Computed values

Formula & Symmetry & Method & Result \\
\hline
thallium actinium bismuth sulfide (Tl2AcBiS4) & P2/m, no. 10 & HSE06 & calculated direct band gap 1.61 eV; calculated E_g (with SOC) 0.72 eV; calculated direct band gap with SOC 1.01 eV \\
aluminum tin sulfide (Al4SnS7) & Pc, no. 7 & HSE06 & calculated direct band gap 3.88 eV; calculated E_g (with SOC) 3.65 eV; calculated direct band gap with SOC 3.85 eV \\
Bi(HF)(BF4)2F & P2_1/m, no. 11 & HSE06 & calculated direct band gap 7.69 eV; calculated E_g (with SOC) 5.92 eV; calculated direct band gap with SOC 5.94 eV \\
yttrium scandium uranium oxide (YScUO6) & P-31c, no. 163 & r2SCAN & calculated direct band gap 2.31 eV; calculated E_g (with SOC) 2.11 eV \\